1. a-HfO$_2$ functionalized with OH at 6.7 groups/nm², surface O atom (bonded to Hf, and to C of the adsorbate; accepting an H bond from O; 1.4 Å below the adsorbate-free surface's top heavy atom) beside reacted CF2 (turned into CHF2 (with H from the slab, on Hf and O)), at a coverage of 0.84/nm²: PBEsol ΔSCF on r²SCAN+rVV10 geometries (remark: its lab check passed, but had no case like this; one small patch, and a learned potential made the glass; other products may be lower) O 1s binding energy (referenced to the vacuum level of the adsorbate-free surface, calibrated to one measured line) 536.49 eV, O 1s binding energy shift relative to the substrate peak 1.98 eV
2. (101)-oriented α-cristobalite SiO$_2$ with a single-silanol surface concentration of 4.9 × 10¹⁴ cm⁻², surface O atom (bonded to H and Si, and to Y of the adsorbate; donating an H bond to O; 0.1 Å below the adsorbate-free surface's top heavy atom) beside the adsorbed product of the step O-H* + YCp3 → O-Y(C5H5)2* + CpH, at a coverage of 0.61/nm²: HSE06 ΔSCF on r²SCAN+rVV10 geometries (remark: its lab check passed, but had no case like this; the product may have lower forms) O 1s binding energy (referenced to the vacuum level of the adsorbate-free surface, calibrated to one measured line) 539.03 eV, O 1s binding energy shift relative to the substrate peak 1.08 eV